crystal & space group & system & functional & remark & result \\
\hline
Ni2Si & #62 & potassium replacing silicon & PBEsol on r2SCAN geometries & not checked against measurements & defect formation energy of dissolved K, chemical potentials fixed by bulk K and bulk Si 6.23 eV \\
bare hex-La2O3(0001) & - & ordered monolayer of the alcohol C10H5F17O (R-OH → RO* + H*, R = 1H,1H,2H,2H-perfluorodecyl, H* on a surface anion), 2.99 molecules per nm², 2 per cell & BEEF-vdW on rev-vdW-DF2 geometries & not checked against measurements; includes a rearrangement of the surface & reaction energy per molecule relative to the uncoated surface and gas-phase molecules (negative = favorable) -1.69 eV \\
MoH2Cp2 adsorbed on Mo(321) precovered with 6.6 CO per nm² & - & 1.67 nm² cell & rev-vdW-DF2 & an adsorbate's ring lies on the surface, and has nearly left its metal & net Bader charge of the adsorbate -1.04 e; change in surface work function after adsorption -0.68 eV; ω_max of the adsorbate (harmonic) 3167 cm⁻¹ \\
the aqueous cleavage of the Zr-N bond of Zr(OH)3-NH2 (a cluster model of the oxidised surface of a nitride of Zr) by HCl & - & 3 further explicit waters, etchant at 1 mol/L, its parts already together, a path on which the metal first binds the new group & PBE0-D3(BJ)/SMD//B3LYP-D4 & this method missed its lab check; includes the metal's uptake of water; the metal may hold too few waters & ΔG(TS2) relative to separated reactants at 25 °C, Zr–O forms and Zr–N breaks -68.4 kJ/mol \\
Pt & #225 & B step edge (close-packed, triangular microfacet) on the (111) face, unreconstructed, one layer high, from the vicinal (553) surface with terraces 10.4 Å wide & PBEsol & such dipoles came out smaller than the few measured ones & step-edge dipole p_step per unit cell along the step (positive if the work function drops) 0.181 D \\
TiSi2O6 (amorphous) & - & one triplet O2 molecule, at one cell's lowest site, centred 3.09 Å from the nearest atom of the undisturbed glass, closest contact O to O 3.04 Å, at rest & r2SCAN+rVV10 & a learned potential made the glass; the search can miss sites where the gas takes an electron or reacts & q_Bader(molecule) -0.02 e; proportion of the isolated molecule's spin that remains localised on it 0.99; molecular bond length 1.225 angstrom; greatest distance moved by any atom of the glass 0.02 angstrom; strain energy of the glass network 0.00 eV \\
Al & Fm-3m & Sb on Al's site & RPBE on r2SCAN geometries & not checked against measurements & dissolution energy of Sb, referenced to bulk Sb 1.16 eV \\
amorphous In-Ga-Zn oxide (In:Ga:Zn = 3:1:1) & - & Zn atom (neighbours O at 1.97, 2.00 and 2.01 Å; H at 1.67 Å; nearest metal Zn at 3.29 Å; 1.67 Å from the defect) at an O vacancy holding two H (charge 0; as two H on metals; the missing O was bonded to 3 In and 1 Zn; nearest metals In at 2.1 Å, In at 2.1 Å, Zn at 2.3 Å, In at 2.5 Å and Zn at 2.9 Å) & r2SCAN & such values missed their lab check; a learned potential made the glass & nuclear quadrupole coupling constant C_Q of ⁶⁷Zn -9.6 MHz; quadrupole asymmetry parameter η 0.83 \\
ZB GaAs & - & interstitial manganese, charge +2, 5 unpaired electrons & PBEsol & - & Mn–As distance to the 4 nearest As neighbors 2.51 angstrom; Mn–As bond-stretching force constant (4 nearest As neighbours) 3.9 eV/Å²; Mn–Ga distance to the 6 nearest Ga neighbors 2.92 angstrom; Mn–Ga bond-stretching force constant (6 nearest Ga neighbours) 1.2 eV/Å² \\
adsorbate-free rutile SnO2(110) & - & etch step *OH + *OH → *O + H2O(g) (H2O forming from OH and a neighbouring OH; once the site has reacted with 2 HBr), 1.29 nm² cell & RPBE//r2SCAN+rVV10 & not checked against measurements; includes a rearrangement after desorption; sensitive to the slab's thickness & desorption energy of the gas-phase product 0.23 eV \\
Si_2O≡Si dangling bond near the Si(001)/HfSiO4 interface & - & 0.6 Å into the Si from interface 2, the lower (001) face of Si against HfSiO4, total charge 0, reaction: Si-Cl + H2O → Si-OH + HCl & r2SCAN & one path at one site in one model; more than one step, with one saddle converged; only H's modes are counted, with one too many at the saddle; not checked against measurements & ZPE(TS) − ZPE(initial state), H isotope -0.118 eV; zero-point correction to the forward migration or reaction barrier for ²H -0.084 eV; zero-point energy correction to the reverse barrier for hydrogen -0.023 eV; ZPE correction to the reverse activation energy (D) -0.016 eV; ZPE correction to the reaction energy (H) -0.096 eV; ΔE_ZPE (reaction, D) -0.068 eV \\
Cl-terminated Ge(001)-(2×1) & - & reaction Si2H6(g) + Cl* → SiH3* + SiH3Cl(g) (exchange with a surface group; the two bonds swap partners) at a surface Sn atom next to Ge, 2.56 nm² cell & r2SCAN+rVV10 & - & ΔZPE‡ (transition state minus adsorbed state) -0.06 eV; zero-point energy correction to the transition-state energy relative to the separated reactants 0.00 eV; zero-point vibrational energy (ZPVE) correction to the adsorption energy of the reactant before it reacts 0.06 eV; change in zero-point energy from the separated reactants to the separated products 0.04 eV \\